Calculated properties

formula	symmetry	system	functional	remark	photon energy at which the absorption coefficient reaches 1 μm⁻¹ [eV]
Cu2B2SeS3	C2	gap: HSE06, wavelength: 589, thickness: 500	r2SCAN+rVV10 with independent particles and HSE06's gap, where absorption reaches 1 per μm	0.67 eV above the gap	3.21
MgGeP2 (magnesium germanium phosphide)	I-42d, #122	-	r2SCAN+rVV10 with independent particles and HSE06's gap, where absorption reaches 1 per μm	0.75 eV above the gap	2.82
In4Se3 (tetraindium triselenide)	Pnnm, #58	gap: HSE06, wavelength: 589, thickness: 500	r2SCAN+rVV10 with independent particles and HSE06's gap, where absorption reaches 1 per μm	by direct transitions alone, 0.03 eV above the indirect gap	0.63
VDy2O5	Pnma, #62	gap: own, wavelength: 589, thickness: 50	r2SCAN+U with independent particles and r2SCAN+U's gap, where absorption reaches 1 per μm	by direct transitions alone, 0.07 eV above the indirect gap	1.81